First-principles data

Formula & Space group & Method & Result \\
\hline
Ca$_2$C$_3$ & C2/m, No. 12 & HSE06 & computed least direct gap 1.99 eV \\
Cu$_7$Se$_4$ & Pnma, No. 62 & r2SCANh & net magnetic moment 0.00 μB/atom \\
ZnSiN$_2$ & P3m1, No. 156 & HSE06 & computed least direct gap 4.13 eV; density 5.57 g/cm³; energy above competing phases 416 meV/atom \\
BaIrSi & Cmce, No. 64 & PBEsol & shear modulus 23 GPa; Young's modulus 63 GPa \\